{"compound": "VCu", "space_group": "Pmma", "system": "on the lattice of VPt", "method": "MS-B86bl", "N(E) within ~0.2 eV of E_F [states/eV per atom]": 1.005, "⟨v_F⟩ [10⁵ m/s]": 2.759}
{"compound": "Au4Al3", "space_group": "Immm, No. 71", "system": "in the unit cell of Pd4Al3", "method": "DFT (r2SCAN)", "N(E) within ~0.2 eV of E_F [states/eV per atom]": 0.163}
{"compound": "CuAl3", "space_group": "C2/c, No. 15", "method": "N12", "N(E) within ~0.2 eV of E_F [states/eV per atom]": 0.337}
{"compound": "CaLaNi2Si4", "space_group": "Amm2, No. 38", "method": "optB88-vdW", "N(E) within ~0.2 eV of E_F [states/eV per atom]": 0.429}
{"compound": "Ag5Sn", "space_group": "R32, No. 155", "system": "in the unit cell of Pd5Sn", "method": "vdW-DF3-opt2", "N(E) within ~0.2 eV of E_F [states/eV per atom]": 0.239}
{"compound": "Fe2NiGa", "space_group": "F-43m", "system": "on the lattice of Fe2NiSi", "method": "DFT (r2SCAN)", "N(E) within ~0.2 eV of E_F [states/eV per atom]": 0.384, "⟨v_F⟩ [10⁵ m/s]": 5.103, "spin polarisation of the electronic states near the Fermi level [%]": -3.90, "largest on-site spin moment [μB]": 2.830}
{"compound": "InBSb2", "space_group": "P-4m2, No. 115", "method": "vdW-DF-cx", "N(E) within ~0.2 eV of E_F [states/eV per atom]": 0.108}
{"compound": "Hf2TiSb", "space_group": "P4/mmm, No. 123", "method": "TPSS", "N(E) within ~0.2 eV of E_F [states/eV per atom]": 1.166, "⟨v_F⟩ [10⁵ m/s]": 2.430, "spin polarisation of the electronic states near the Fermi level [%]": -21.11, "largest on-site spin moment [μB]": 0.331}
{"compound": "Ta5Cr", "space_group": "P4/mmm, No. 123", "method": "mBEEF", "N(E) within ~0.2 eV of E_F [states/eV per atom]": 1.220}
{"compound": "YCo2B2", "space_group": "I4/mmm, No. 139", "method": "hybrid DFT (HSE06)", "N(E) within ~0.2 eV of E_F [states/eV per atom]": 0.239}
{"compound": "Ag3BiSe4", "space_group": "C2/m, No. 12", "method": "AM05", "N(E) within ~0.2 eV of E_F [states/eV per atom]": 0.366}
{"compound": "MgTi2C", "space_group": "P63/mmc, No. 194", "method": "hybrid DFT (HSE06)", "N(E) within ~0.2 eV of E_F [states/eV per atom]": 0.467}
{"compound": "La4SnGe3", "space_group": "Cm", "method": "DFT (PBEsol)", "N(E) within ~0.2 eV of E_F [states/eV per atom]": 0.855}
{"compound": "Pt2CuAl6", "space_group": "P-3m1, No. 164", "method": "hybrid DFT (HSE06)", "N(E) within ~0.2 eV of E_F [states/eV per atom]": 0.286}
{"compound": "Mg2Ag6B", "space_group": "Fm-3m, No. 225", "system": "in the unit cell of Mg2Pt6B", "method": "rSCAN", "N(E) within ~0.2 eV of E_F [states/eV per atom]": 0.228}
{"compound": "HfRhCo4", "space_group": "F-43m, No. 216", "system": "in the unit cell of NbRhCo4", "method": "hybrid DFT (HSE06)", "N(E) within ~0.2 eV of E_F [states/eV per atom]": 0.575, "spin polarisation of the electronic states near the Fermi level [%]": -31.51, "largest on-site spin moment [μB]": 2.052}
{"compound": "NbWMoC3", "space_group": "Amm2, No. 38", "method": "DFT-LDA", "N(E) within ~0.2 eV of E_F [states/eV per atom]": 0.505}
{"compound": "Sr5Al", "space_group": "R32, No. 155", "system": "in the unit cell of Sr5Mg", "method": "DFT-LDA", "remark": "doubtful: the average over energy may be far from the value at the Fermi level itself, and can even change the other way", "N(E) within ~0.2 eV of E_F [states/eV per atom]": 1.332}
{"compound": "MgNiCu", "space_group": "Imma, No. 74", "method": "DFT (PBEsol)", "N(E) within ~0.2 eV of E_F [states/eV per atom]": 0.565, "Voigt–Reuss–Hill shear modulus [GPa]": 55.35, "Hill-averaged Young's modulus [GPa]": 144.2, "direction-averaged ω_p [eV]": 5.124, "direction-averaged ρλ [10⁻¹⁶ Ω m²]": 9.597, "Poisson's ratio ν_H in the Hill approximation": 0.303}
{"compound": "B20 PtAl", "method": "WC", "N(E) within ~0.2 eV of E_F [states/eV per atom]": 0.209}
{"compound": "YTi2N3", "space_group": "I4/mmm", "system": "at 3 GPa", "method": "revTPSS", "N(E) within ~0.2 eV of E_F [states/eV per atom]": 0.396}
{"compound": "Nb3Pd", "space_group": "Pm-3n", "method": "rSCAN", "N(E) within ~0.2 eV of E_F [states/eV per atom]": 1.123}
{"compound": "TiRh4Pt", "space_group": "F-43m, No. 216", "method": "r²SCAN+rVV10", "N(E) within ~0.2 eV of E_F [states/eV per atom]": 1.454}
{"compound": "ZrN", "space_group": "P-62m, No. 189", "system": "in the unit cell of ZrO", "method": "LAK", "N(E) within ~0.2 eV of E_F [states/eV per atom]": 0.430}